Calculated properties

DFT-PBEsol predicts that Sr substituting for La in rock-salt LaP in Fm-3m (1 in 16) (remark: doubtful) has a mean density of states in a window of roughly ±0.4 eV centred on EF of 0.238 states/eV per atom.
LAK gives orthorhombic Ta₂NbC₃ in Fmmm, No. 69 a mean density of states in a window of roughly ±0.4 eV centred on EF of 0.282 states/eV per atom.
GFN1-xTB (tight binding) predicts that N substituting for S (next to 3 Ti) in TiMoS4 in P-6m2 (1 in 16) (remark: doubtful: it relaxed to a cell whose proportions differ from the given one's by over 8%) has a mean density of states in a window of roughly ±0.4 eV centred on EF of 0.330 states/eV per atom.
DFT-PBEsol predicts that orthorhombic Ti₄CN₃ in Cmmm, No. 65 has a mean density of states in a window of roughly ±0.4 eV centred on EF of 0.351 states/eV per atom.
optB88-vdW gives tetragonal PtNiSi₂ in P4mm, No. 99 a mean density of states in a window of roughly ±0.4 eV centred on EF of 0.275 states/eV per atom.
LAK predicts that monoclinic HfTiC₂ in C2/m, No. 12 has a mean density of states in a window of roughly ±0.4 eV centred on EF of 0.128 states/eV per atom.
DFT-PBEsol predicts that the neutral point defect Ptᵢ in fluorite-type platinum dialuminide (supercell size: 48 atoms) has a mean density of states in a window of roughly ±0.4 eV centred on EF of 0.352 states/eV per atom.
DFT (LDA) gives tetragonal NaAgSc₂Te₄ in P4/mmm, No. 123 a mean density of states in a window of roughly ±0.4 eV centred on EF of 0.295 states/eV per atom.